First-principles data

Task: estimate the r2SCAN meta-GGA result for triclinic Zn3As2O8 (P-1).
Answer: mh* (harmonic average over directions) 1.693 m₀ and median photon energy of the optical transitions 10.11 eV

Q: What does HSE06 hybrid DFT give for Zr13V2Ni12Al3 (P1) (close pair)?
A: The density of states within about 0.4 eV of the Fermi energy is 0.539 states/eV per atom, the spin polarisation near the Fermi level is -1.79 %, the M_tot per cell is 4.441 μB and the max. atomic spin moment ms is 2.620 μB.

Task: estimate the DFT (PBEsol) result for orthorhombic Sr2Si (strontium silicide) (Pnma).
Answer: computed lowest direct bandgap 0.252 eV

Task: estimate the HISS result for orthorhombic Hf3Ti2W intermetallic (Cmmm) (remark: doubtful: the cell and its end members may not have kept one structure).
Answer: formation energy referenced to the Cmmm phases of Ti5W and Hf5W 72.65 meV per atom